{"formula": "Ta(HBr)NBr3_ad on N-term. ε-TaN(10-11)", "xc": "rev-vdW-DF2", "remark": "some starts fell apart, so it may be short-lived", "shortest Ta–N bond length between adsorbate and surface [Å]": 2.04, "shortest bond from adsorbate Ta to surface Ta [Å]": 2.81, "shortest Br–Ta bond length between adsorbate and surface [Å]": 2.64, "shortest N–Ta bond length between adsorbate and surface [Å]": 2.11, "length of the longest Ta-Br bond within the adsorbed species [Å]": 3.13, "d(Br–H) in the adsorbate [Å]": 1.45}